- gas-phase reaction CoCp2 + Si(NH2)4 → Co(NHSi(NH2)3)Cp + CpH, second reactant: a molecular model of an amino group; surface modeled: silicon nitride: ωB97X-D3(BJ) length of the first reactant's cobalt–carbon bond undergoing reaction 2.08 angstrom, Mayer bond order of the first reactant's reacting cobalt–carbon bond 2.18, Hirshfeld charge of Co in the first reactant 0.12 e, R_H–N (reacting bond in reactant 2) 1.01 angstrom, H–N Mayer bond order in the second reactant (reacting bond) 0.95
- AlN(0001) surface with 3/4 of the topmost Al atoms terminated by NH2 and the remaining 1/4 by NH3, C atom (in C5HF6O2, which has no bond to the surface; bonded to H and 2 C) of reacted hexafluoroacetylacetone (enol) (split into C5HF6O2 (with no bond to the surface) and H (on N)), coverage 1.00 per nm²: r2SCAN ΔSCF on r2SCAN+rVV10 geometries (remark: its lab check passed, but had no case like this; the slab has an unscreened polarization field; the slab's own field lowers the top's lines by roughly 0.55 eV against the substrate's; other products may be lower) EB(C 1s) (adsorbate-free surface E_vac = 0, calibrated to one experimental line) 288.12 eV
- elementary step Co(CH2CHCH2)* + * → Co* + CH2CHCH2* on CoSi(100) (Co/Si termination): rev-vdW-DF2 (remark: this method puts whole depositions too far uphill) reaction energy relative to isolated adsorbed species, without coadsorbate interactions 0.59 eV
- a single Cu adatom on bare monoclinic HfO2(-111): rev-vdW-DF2 (remark: the same calculation in r2SCAN+rVV10 missed its lab check on metal adatoms) E_ads (vs. isolated atom, negative = bound) -1.267 eV
- the gas-phase protolysis Ni(CH2CHCH2)Cp + HCl → NiCpCl + CH3CHCH2: ωB97X-D3(BJ) length of the first reactant's nickel–carbon bond undergoing reaction 1.94 angstrom, Mayer bond order of the first reactant's reacting nickel–carbon bond 1.96, Hirshfeld charge of Ni in the first reactant 0.10 e, R_H–Cl (reacting bond in reactant 2) 1.28 angstrom, H–Cl Mayer bond order in the second reactant (reacting bond) 0.99
- pristine NiAl(110), surface Al atom (bonded to 6 Ni and 3 Al, and to Cl and P of the adsorbate; level with the adsorbate-free surface's top heavy atom) beside reacted PCl3 (split into P (on Al and Ni) and 3 × Cl (on Al and Ni)), coverage 1.08 per nm²: RPBE ΔSCF on r2SCAN+rVV10 geometries (remark: its lab check passed, but had no case like this; other products may be lower) Al 2p3/2 BE shift from the substrate signal 0.68 eV
- Zn(C2H5)F adsorbed on Ru(0001): RPBE//rev-vdW-DF2 (remark: the same calculation in rev-vdW-DF2 missed its lab check on binding energies) harmonic Gibbs free energy of adsorption at 10 Pa and 200 °C 0.70 eV, harmonic Gibbs free energy of adsorption at 10 Pa and 300 °C 0.94 eV, harmonic Gibbs free energy of adsorption at 10 Pa and 400 °C 1.17 eV
- copper (Fm-3m), P–P solute pair (both atoms on Cu lattice sites), 108-site supercell: PBEsol on rescaled r2SCAN geometries (remark: not checked against measurements; the two sharing one site, which wasn't tried, may be lower; only an order of magnitude, with no vibrational entropy) base-10 logarithm of the mass-action constant for pair formation at 100 °C (dilute solution, concentrations per host atom) 0.5, base-10 logarithm of the mass-action constant for pair formation at 400 °C (dilute solution, concentrations per host atom) 0.5
- pristine TiN(100), reaction Si(nBu)(OH)3 → Si(nBu)(OH)2* + OH* (Si(nBu)(OH)3 = butyltrihydroxysilane), 1.16 nm² cell: optB88-vdW//r2SCAN+rVV10 (remark: not checked against measurements) reaction energy to the adsorbed products, relative to the separated reactants -1.44 eV
- splitting of chemisorbed HF into fluorine and hydrogen adatoms on Ir(111) pre-covered by fluorine at 7.8 atoms/nm², 1.03 nm² cell: optB88-vdW//rev-vdW-DF2 (remark: the same calculation in rev-vdW-DF2 missed its lab check on clean surfaces' barriers; only an estimate, as no saddle converged; a reactant or product has no intact minimum) activation barrier for the back reaction starting from separately adsorbed products 0.60 eV, apparent activation barrier, referenced to the gas-phase reactant 0.49 eV, ETS(covered) − ETS(clean), both relative to the gas phase 0.15 eV
- silicon, Hf_i, in the lowest form on its migration path: HSE06 (remark: the same calculation in r2SCAN missed its lab check) lowest principal elastic dipole moment at charge 0 (positive sign: defect expands the lattice) 6.7 eV, P2 (q = 0), elastic dipole tensor eigenvalue with P1 ≤ P2 ≤ P3 (positive for expansion) 7.0 eV, elastic dipole tensor, max. principal value (q = 0, > 0 for expansion) 7.0 eV
- CsCl-type RuAl(110) / about 10 Å of melt-quenched TiN / CsCl-type RuAl(110) junction, the lowest in energy of 3 small samples, listed from the bottom up, close-packed rows parallel: LAK + Landauer transport (remark: the same calculation in r2SCAN missed its lab check on sharp joins of pure metals; a learned potential made the glass) Sharvin-corrected specific resistance 5.80 fΩ m², mean electron reflectance 88.7 %, areal Landauer conductance 0.1529 ×10¹⁵ S/m²
- ReO3⁻ + NH2 channel of dissociative attachment to ReO3(NH2) in the gas phase: ωB97M-V//ωB97X-D3(BJ) (remark: not checked against measurements) thermodynamic energy threshold E_thr at 0 K 0.32 eV
- SiBr2Cl2 adsorbed on Si-terminated TaSi2(10-12): detailed balance with unit sticking on r2SCAN+rVV10//rev-vdW-DF2 (remark: the same calculation in rev-vdW-DF2 missed its lab check on binding energies) log10 k_des (s⁻¹) at 200 °C 12.4, log10 k_des (s⁻¹) at 300 °C 13.1, log10 k_des (s⁻¹) at 400 °C 13.6
- sublimation Y2(C2H12B2N)6(s) → Y2(C2H12B2N)6(g) (C2H12B2N has SMILES [BH3-][N+]([BH3-])(C)C), molecular crystal, space group Pna21, 4 formula units per primitive cell: rev-vdW-DF2 (remark: this method missed its lab check on differences between like compounds; this functional's sublimation energies depend on the pseudopotentials) sublimation energy excluding zero-point and thermal contributions 210.0 kJ mol⁻¹, Δ_subH at 298 K (approximated by static Δ_subE − 2RT) 205.0 kJ mol⁻¹, ΔE (crystal → unrelaxed gas-phase molecules) 216.3 kJ mol⁻¹, monomer relaxation energy E(optimized) − E(crystal geometry) -6.3 kJ mol⁻¹
- amorphous Si30B8O72 (borosilicate glass, 4 B : 15 Si), reaction B-O + NH3 → B-NH2 + H-O of one molecule with one B-O bond, at one 1.36 Å bond picked as typical, with the attacked B bonded to 3 O, and the leaving O to 1 B and 1 Si at an angle of 125° to the bond: transition-state theory on r2SCAN+rVV10 (remark: not checked against measurements; the glass is a bond-switching model; no tunnelling or back reaction) log₁₀(k0/s⁻¹) at 25 °C, with the zero-point term absorbed into the prefactor k0 15.5, log10 rate coefficient (s⁻¹, molecule already at the bond, 400 °C) 1.5, log₁₀ of the pseudo-first-order rate constant per bond in s⁻¹, in equilibrium with gas at 1 bar and 400 °C -1.0, log₁₀(k0/s⁻¹) at 400 °C, with the zero-point term absorbed into the prefactor k0 14.1, log10 rate coefficient (s⁻¹, molecule already at the bond, 900 °C) 6.5, log₁₀ of the pseudo-first-order rate constant per bond in s⁻¹, in equilibrium with gas at 1 bar and 900 °C 1.7
- the gas-phase reaction BeEt2 → BeEt + Et: PBE0-D3(BJ) r(Be-C), leaving ligand, reactant geometry 1.688 angstrom, Σ(Wiberg-Mayer bond orders) to the leaving ligand 0.51, relaxed force constant of the dissociating bond 256 N/m, Bader fragment charge of the leaving ligand before dissociation -0.84 e, electronic dissociation energy with fragments kept at their geometries in the reactant 398 kJ mol⁻¹
- layered hexagonal phase of AlN with a lutetium cation fraction of 16.7%, constrained to stay flat, clamped to the wurtzite phase's (0001) plane at -2% biaxial strain, one quasi-random Al40Lu8N48 cell: r2SCAN+rVV10 (remark: not checked against measurements) a 3.143 angstrom, unit-cell parameter c 4.715 angstrom
- polar orthorhombic (Pca21) ZrO2 with Al on 3.12% of the cation sites and Ta on 3.12% of the cation sites, stress-free, one quasi-random Zr30AlTaO64 cell, uniform polarization reversal with oxygen crossing the cation planes, through Pbcm: GGA-PBEsol (remark: not checked against measurements) energy barrier to polarisation reversal, ΔEb 131.9 meV per formula unit, ΔE between final and initial polarization states, E_final − E_initial, with dopants kept on their original sites -1.7 meV per formula unit, Ps = ΔP/2 along the c axis 69.6 μC/cm2
- dissociative electron ionisation of isolated YCl2(SH) (products: YCl2, SH⁺, 2 e⁻): B2GP-PLYP-D3(BJ)//ωB97X-D3(BJ) (remark: not checked against measurements) thermodynamic energy threshold E_thr at 0 K 14.26 eV
- t-phase ZrO2 (P42/nmc) with 12.5% Gd (cation-site basis) and 3.12% compensating O vacancies (O-site basis), clamped to the polar phase's (111) plane at 0% biaxial strain, in its own lowest orientation, one quasi-random Zr28Gd4O62 cell: LDA (remark: not checked against measurements; the tetragonal cell is distorted, and is tetragonal only on average) shortest edge length of the pseudo-cubic unit cell 5.100 angstrom, median of the three pseudocubic lattice parameters 5.105 angstrom, longest cell edge in the pseudocubic setting 5.109 angstrom
- low-density amorphous InGaZnO4 (5.53 g/cm³), metal with a share of the trapped electrons at interstitial H (charge -1; with two electrons trapped on metals): LAK on r2SCAN geometries (remark: such values missed their lab check; a learned potential made the glass; most sites may ionize in a larger cell; some sites include a lasting rearrangement of the glass; most sites are probably less stable than at charge +1) ⁶⁷Zn nuclear quadrupole coupling constant C_Q (mean absolute value, 8 sites with Zn in that position) 25.0 MHz, minimum magnitude of the ⁶⁷Zn quadrupolar coupling constant C_Q over 8 sites where that atom is Zn 18.8 MHz, unsigned ⁶⁷Zn QCC (C_Q), max. over 8 Zn sites 31.8 MHz, SD (1σ) of abs(C_Q) for ⁶⁷Zn over 8 Zn sites 5.2 MHz
- the gas-phase reaction AlHEt2 → AlEt2 + H: PBE0-D3(BJ) (remark: not checked against measurements) BDE at 298 K 333.0 kJ mol⁻¹, entropy change of the reaction at 298 K and 1 bar 107 J/(mol K)
- gas-phase reaction AlMe(NMe2)2 → Al(NMe2)2 + Me: ωB97M-V//PBE0-D3(BJ) (remark: not checked against measurements) BDE at 298 K 367.5 kJ mol⁻¹, Gibbs energy change on reaction at 298 K and 1 bar 323 kJ mol⁻¹, Gibbs energy change on reaction at 500 K and 1 bar 291 kJ mol⁻¹, Gibbs energy change on reaction at 700 K and 1 bar 260 kJ mol⁻¹